According to transition-state theory on ωB97M-V//r2SCAN+rVV10, the reaction Hf(NMe2)4 → HfC8H24N4(H)* (in which the surface's O-H bond parts, with what it took from the surface in brackets; Hf(NMe2)4 = tetrakis(dimethylamido)hafnium) at a full inhibitor layer of p-toluidine (bound by toluidine + OH* → C7H8N* + H2O; 4.2 per nm²), less one molecule per cell, on amorphous HfO$_{2}$ with 6.7 OH per 100 Å² of surface (1.19 nm² cell, gas at 10 Pa) (remark: not checked against measurements; one patch of a glass that a learned potential made; the product can fall back, so it assumes a further step that takes 1 s; with estimated vibrations) has a log₁₀ of the net reaction rate per surface site (s⁻¹) at 150 °C, side reactions ignored of -10.9, a log₁₀ of the net reaction rate per surface site (s⁻¹) at 250 °C, side reactions ignored of -12.8 and a log₁₀ of the net reaction rate per surface site (s⁻¹) at 350 °C, side reactions ignored of -14.1.